Simulation summary

Compound, Space group, Case, Method, Cell volume per atom [Å³ per atom]
LaNaOSe, P4/nmm, -, HSE06, 21.2
ScTiMn4, F-43m, (111)-plane biaxial strain: -3%, GGA-PBEsol, 12.5
Ga2C, P63/mmc, -, SevenNet-0 (machine-learned potential), 14.2
AuAg, Fd-3m, -, PET-OMAD-S (machine-learned potential), 16.7